Calculated properties

Si on As's site next to a vacancy of Ga in zinc-blende GaAs in F-43m (charge -1, spin 1/2, about Cs symmetry, nucleus: As with 3 Ga at 2.42 to 2.46 Å, 3.74 Å from the atom with the most spin, mean of 2 alike) was studied in DD-PBE0 on HSE06 geometries (remark: this charge is never the stable one; the isotropic part lacks core polarization), where its ⁷⁵As isotropic hfcc equals 91.8 MHz and its axial hyperfine interaction parameter b for ⁷⁵As (where A∥ = a + 2b) equals 11.0 MHz.